DFT results

With r²SCAN+SOC, we obtain for a neutral Na vacancy (site 1 of 2) in C14 Laves phase Na2Ba (P63/mmc) (36-atom cell) a density of states within about 0.4 eV of the Fermi level of 0.826 states/eV per atom.